Calculated properties

* Al3Ti (I4/mmm), interstitial C next to a vacancy of Ti, D022 structure: LAK + defect scattering theory (remark: not checked against measurements; probably only metastable against splitting into two defects) direction-averaged residual resistivity per atomic percent in the dilute limit 34.5 μΩ cm per at.%
* luzonite Ga0.75Al0.25As (P-43m, no. 215), Ta_Al defect, atomically ordered alloy: r2SCAN nearest-neighbour Ta–As distance, charge state +1 2.52 Å, off-center displacement of Ta (charge state +1) 0.01 Å, nearest-neighbour Ta–As distance, charge state 0 2.53 Å, off-center displacement of Ta (charge state 0) 0.01 Å
* amorphous Ga-Zn oxide (Ga:Zn = 1:5), Zn atom (bonded to 4 O and 1 H; to 4 O without the defect; 1.76 Å from the defect) at interstitial H (charge -1; as H on metal; nearest metals Zn at 1.6 Å, Zn at 1.8 Å, Zn at 3.1 Å, Zn at 3.2 Å and Ga at 3.3 Å): LAK on r²SCAN geometries (remark: such values missed their lab check; a learned potential made the glass; usually not the lowest form at this charge) ⁶⁷Zn quadrupole coupling constant (C_Q) 20.0 MHz
* α-Al2O3, O_i–La_Al, charge 0, atom: O with 1 O at 1.44 Å, 1 Al at 1.73 Å and 1 La at 2.37 Å, part of the defect: HSE06 ΔSCF on r²SCAN geometries (remark: such values missed their lab check) O 1s core-electron binding energy shift (ΔCEBE) relative to the pristine lattice 0.96 eV